First-principles data

Q: What does PBE give for Ta₂NbGe₆ in C222?
A: The D_calc is 10.02 g/cc, the average nearest-neighbour interatomic distance is 2.683 Å, the lattice parameter along the a axis is 5.002 Å, the length of lattice vector b is 8.667 Å, the cell length c is 6.808 Å and the mean Ta–neighbor distance (10 nearest neighbors) is 2.812 Å.

Task: estimate the PBE result for HfZrRu₂ in Fm3̄m.
Answer: D_calc 11.36 g/cc, average nearest-neighbour interatomic distance 2.819 Å, lattice parameter along the a axis 6.511 Å, mean Zr–neighbor distance (8 nearest neighbors) 2.819 Å and mean Hf–neighbor distance (8 nearest neighbors) 2.819 Å

Q: What does PBEsol give for AlInN2 in P-4m2?
A: The D_calc is 5.520 g/cc, the average nearest-neighbour interatomic distance is 1.975 Å, the mean Al–neighbor distance (4 nearest neighbors) is 1.920 Å and the mean In–neighbor distance (4 nearest neighbors) is 2.140 Å.

Q: What does r2SCAN+D3(BJ) give for BiInS3 in Cm?
A: The D_calc is 5.710 g/cc, the average nearest-neighbour interatomic distance is 2.582 Å, the lattice parameter along the a axis is 13.66 Å, the length of lattice vector b is 3.709 Å, the cell length c is 9.645 Å and the β (conventional cell) is 91.40 °.